Calculated properties

harmonic transition-state theory on RPBE//rev-vdW-DF2 predicts that the reaction Ru(CH2CHCHCH2)(PhEt)* → Ru(CH2CHCCH2)(PhEt)* + H* on Ru(10-15) precovered with 11.8 H per nm² (1.69 nm² cell, PhEt: ethylbenzene) (remark: may be too fast, as any rise to the separated fragments isn't counted) has a log₁₀ of the reaction probability per gas-surface collision at 300 °C, without blocking by the layer of -12.1. harmonic transition-state theory on optB88-vdW//rev-vdW-DF2 predicts that Al(CH3)2Cl* → Al(CH3)2* + Cl* on Al/Ni-terminated NiAl(110) with 8.5 preadsorbed CO per nm² (periodic surface cell of 0.94 square nanometres) (remark: the same calculation in rev-vdW-DF2 missed its lab check on clean surfaces' barriers; the saddle has no imaginary mode on a rigid slab; any barrier to entering the layer is left out; may be too fast, as any rise to the separated fragments isn't counted) has a log₁₀ of the reaction probability per gas-surface collision at 300 °C, without blocking by the layer of -2.4. harmonic transition-state theory on RPBE//rev-vdW-DF2 gives the reaction TiF4* → TiF3* + F* on Al-terminated γ-TiAl(110) precovered with 8.8 CH3 per nm² (periodic surface cell of 1.37 square nanometres) (remark: the layer has a lower arrangement that the search missed; the barrier may be too high, as the path starts above the reactants' lowest state; the surface itself rearranges; the layer rearranges into a higher form than its reference, and a lower one may exist; the search may have missed a lower arrangement of the layer; may include a further rebuilding of the surface; the layer is metastable; any barrier to entering the layer is left out; may be too fast, as any rise to the separated fragments isn't counted) a log₁₀ of the reaction probability per gas-surface collision at 300 °C, without blocking by the layer of -21.5. harmonic transition-state theory on RPBE//rev-vdW-DF2 gives the reaction Cu(P(CH3)3)(Cp)* → Cu(Cp)* + P(CH3)3* on Al-terminated θ-CuAl2(001) precovered with 3.3 (Cp) per nm² (periodic surface cell of 1.83 square nanometres) (remark: the barrier may be far too high, as the path may not begin at the reactant's lowest pose; the layer rearranges into a higher form than its reference, and a lower one may exist; the search may have missed a lower arrangement of the layer; may be too fast, as any rise to the separated fragments isn't counted) a log₁₀ of the reaction probability per gas-surface collision at 300 °C, without blocking by the layer of -30.6. harmonic transition-state theory on r2SCAN+rVV10//rev-vdW-DF2 gives the reaction SiH2I2* → SiH2I* + I* on Si-terminated NbSi2(10-12) precovered with 7.8 CH3 per nm² (periodic surface cell of 1.53 square nanometres) (remark: the same calculation in rev-vdW-DF2 missed its lab check on clean surfaces' barriers; the saddle has no imaginary mode on a rigid slab; the surface itself rearranges; the layer rearranges into a higher form than its reference, and a lower one may exist; may include a further rebuilding of the surface; any barrier to entering the layer is left out; an earlier saddle may be higher) a log₁₀ of the reaction probability per gas-surface collision at 300 °C, without blocking by the layer of -10.2. harmonic transition-state theory on rev-vdW-DF2 gives F transfer to the surface (WO2F2* → WO2F* + F*) on the Si-terminated (112) slab of tetragonal WSi2 with a preadsorbed O layer of 4.8 atoms nm⁻² (periodic surface cell of 1.24 square nanometres) (remark: this method missed its lab check on clean surfaces' barriers; the barrier may be too high, as the path starts above the reactants' lowest state; the saddle has no imaginary mode on a rigid slab; the surface itself rearranges; any barrier to entering the layer is left out) a log₁₀ of the reaction probability per gas-surface collision at 300 °C, without blocking by the layer of 0.0. harmonic transition-state theory on r2SCAN+rVV10//rev-vdW-DF2 predicts that the reaction NiCp(NO)* → Ni(cyclo[CCHCHCHCH])(NO)* + H* on Ni-terminated δ-Ni2Si(100) (axes b < a < c) precovered with 2.9 N(CH3)2 per nm² (periodic surface cell of 1.05 square nanometres) (remark: the same calculation in rev-vdW-DF2 missed its lab check on clean surfaces' barriers; the surface itself rearranges; may be too fast, as any rise to the separated fragments isn't counted) has a log₁₀ of the reaction probability per gas-surface collision at 300 °C, without blocking by the layer of 0.0. harmonic transition-state theory on RPBE//rev-vdW-DF2 gives the reaction SiCl4* → SiCl3* + Cl* on Si-terminated PtSi(011) (axes b < a < c) precovered with 3.8 CH2CHCH2 per nm² (periodic surface cell of 1.58 square nanometres) (remark: the barrier may be too high, as the path starts above the reactants' lowest state; the barrier may be too low, as DFT didn't follow the whole path; may be too fast, as any rise to the separated fragments isn't counted) a log₁₀ of the reaction probability per gas-surface collision at 300 °C, without blocking by the layer of -13.0. harmonic transition-state theory on r2SCAN+rVV10//rev-vdW-DF2 gives (CH3)3CNH2* → (CH3)3CNH* + H* on Mo(110) precovered with 1.8 CH2CHCHCH2/nm² (periodic surface cell of 1.12 square nanometres) (remark: the same calculation in rev-vdW-DF2 missed its lab check on clean surfaces' barriers; the layer has a lower arrangement that the search missed; any barrier to entering the layer is left out; may be too fast, as any rise to the separated fragments isn't counted) a log₁₀ of the reaction probability per gas-surface collision at 300 °C, without blocking by the layer of 0.0. harmonic transition-state theory on r2SCAN+rVV10//rev-vdW-DF2 predicts that the reaction Ti(N(CH3)2)2Cl2* → Ti(N(CH3)2)2Cl* + Cl* on Si-terminated C54-TiSi2(111) precovered with 17.6 Ti per nm² (periodic surface cell of 1.36 square nanometres) (remark: the same calculation in rev-vdW-DF2 missed its lab check on clean surfaces' barriers; the program warned about an electronic state; may be too fast, as any rise to the separated fragments isn't counted) has a log10 of the reactive sticking probability at 300 °C of 0.0. harmonic transition-state theory on RPBE//rev-vdW-DF2 predicts that SiH3CH3* → SiH2CH3* + H* on Ni/Si-terminated NiSi(111) with 2.6 preadsorbed PF3 per nm² (periodic surface cell of 1.16 square nanometres) has a log₁₀ of the reaction probability per gas-surface collision at 300 °C, without blocking by the layer of -12.8. harmonic transition-state theory on r2SCAN+rVV10//rev-vdW-DF2 gives Si2H6* → 2 SiH3* on Si-terminated TaSi2(10-12) with 7.9 CH3O/nm² preadsorbed (periodic surface cell of 1.53 square nanometres) (remark: the same calculation in rev-vdW-DF2 missed its lab check on clean surfaces' barriers; the layer has a lower arrangement that the search missed; the surface itself rearranges; counts from the reactant's rearranged layer; the top may be too high, as its layer is in a higher form than the reactant's; the search may have missed a lower arrangement of the layer; may include a further rebuilding of the surface; any barrier to entering the layer is left out) a log₁₀ of the reaction probability per gas-surface collision at 300 °C, without blocking by the layer of -17.0. harmonic transition-state theory on r2SCAN+rVV10//rev-vdW-DF2 gives the decomposition of adsorbed Rh(acac)3 to adsorbed Rh(acac)2 and adsorbed acetylacetonate on the rhodium (211) surface precovered with 5.6 oxygen atoms per square nanometer (1.78 nm² cell, acac: acetylacetonate) (remark: the same calculation in rev-vdW-DF2 missed its lab check on clean surfaces' barriers; any barrier to entering the layer is left out; DFT didn't follow the whole path; the slab's lower magnetic state isn't used; may be too fast, as any rise to the separated fragments isn't counted) a log₁₀ of the reaction probability per gas-surface collision at 300 °C, without blocking by the layer of 0.0. harmonic transition-state theory on r2SCAN+rVV10//rev-vdW-DF2 gives CH3OH(ad) → CH3O(ad) + H(ad) on Cp/Ir(111) (Cp precoverage 1.9 × 10¹⁴ cm⁻²) (periodic surface cell of 1.61 square nanometres) (remark: the same calculation in rev-vdW-DF2 missed its lab check on clean surfaces' barriers; the layer has a lower arrangement that the search missed; any barrier to entering the layer is left out) a log₁₀ of the reaction probability per gas-surface collision at 300 °C, without blocking by the layer of -2.3. harmonic transition-state theory on rev-vdW-DF2 gives the reaction SiH3N(CH3)2* → SiH2N(CH3)2* + H* on Si-terminated IrSi(011) (axes b < a < c) precovered with 3.8 N(CH3)2 per nm² (1.57 nm² cell) (remark: this method missed its lab check on clean surfaces' barriers; the layer rearranges into a higher form than its reference, and a lower one may exist; any barrier to entering the layer is left out; may be too fast, as any rise to the separated fragments isn't counted) a log₁₀ of the reaction probability per gas-surface collision at 300 °C, without blocking by the layer of -4.8. harmonic transition-state theory on rev-vdW-DF2 predicts that the RuCl2(CO)3* → RuCl(CO)3* + Cl* step on CsCl-type RuSi(110) with Ru/Si termination and a CH3 precoverage of 6.2 nm⁻² (periodic surface cell of 0.97 square nanometres) (remark: this method missed its lab check on clean surfaces' barriers; the barrier may be too high, as the path starts above the reactants' lowest state; the saddle has no imaginary mode on a rigid slab; the surface itself rearranges; the layer rearranges into a higher form than its reference, and a lower one may exist; may be too fast, as any rise to the separated fragments isn't counted) has a log₁₀ of the reaction probability per gas-surface collision at 300 °C, without blocking by the layer of -1.7.